Simulation summary

compound	system	functional	remark	Gibbs energy change under standard-state conditions at 25 °C [kJ/mol]
aqueous conversion of [Ta(C6H12NO3)(OH)2] (distorted octahedral, singlet, ligand bound by 3 alcohol O and 1 amine N) to [Ta(C6H12NO3)(OH)2(H2O)] (pentagonal bipyramidal, singlet, ligand bound by 3 alcohol O and 1 amine N)	balanced by liquid water; ligand, in any protonation state: triethanolamine	LC-ωPBE-D3(BJ)/SMD//B3LYP-D4 with no outer waters	not checked against measurements	30.0